[HSE] B1 P1, two-dimensional (2D) nanosheet: calculated bandgap energy = 1.38 eV
[GGA-PBEsol] InAlNSb in Pmm2, on the lattice of GaAlNSb: electronic DOS in a window of about ±0.2 eV centered on the Fermi energy = 0.284 states/eV per atom
[GGA-PBEsol] C3 Nb1 Ta1 W1 in No. 156: calculated bandgap energy = 0.00 eV
[GGA-PBEsol] Co5 Ge3 Ni3 Si1 in No. 156, at 12 GPa: magnetic moment per atom = 0.07 μB/atom
[GGA-PBE] Ba1 O6 Sb2 in No. 162, +2.4% biaxial strain in the (0001) plane, other dimensions held: strain-induced change in total energy = 15.49 meV atom⁻¹, mean in-plane stress σ∥ (positive = tensile) = 6.041 GPa
[HSE] Al1 N2 Y1 in No. 156: calculated bandgap energy = 3.04 eV
[r²SCAN] ordered Sn0.75Si0.25O2 in No. 12: hole conductivity effective mass (directional harmonic mean) = 1.507 m_e
[SCAN] AuGaAl in F-43m, +4.5% biaxial strain in the (001) plane: electronic DOS in a window of about ±0.2 eV centered on the Fermi energy = 0.291 states/eV per atom, mean carrier speed at the Fermi energy = 10.90 10⁵ m/s
[GGA-PBE] MoSeTe, sheet: heat of formation = -0.35 eV per atom
[GGA-PBEsol] TaSiC2 in P3m1, -0.5% biaxial strain in the (0001) plane: electronic DOS in a window of about ±0.2 eV centered on the Fermi energy = 0.227 states/eV per atom, strain-induced change in total energy = 1.004 meV atom⁻¹, mean in-plane stress σ∥ (positive = tensile) = -2.096 GPa
[GGA-PBEsol] Ni2AuAg in Pmm2, -3% uniaxial strain along [100]: maximum distance from Ag to its first-shell neighbors = 2.731 angstrom, average transverse strain = 1.024 %
[r²SCAN] Ba1 P2 Pd2 in No. 123 (remark: without LO-TO splitting): highest Γ-point phonon frequency = 344 cm-1